Simulation summary

Within r²SCAN, Bi substituting for Al in AlN (charge +2) is found to have a nearest-neighbor Bi–N distance (3 N atoms) of 2.09 angstrom, a spring constant along the Bi–N axis for each of the 3 nearest N atoms of 14.8 eV/Å², a d(Bi–N) for the 4th nearest N atom of 2.11 angstrom and a k_stretch(Bi–N) for the 4th nearest N of 12.9 eV/Å².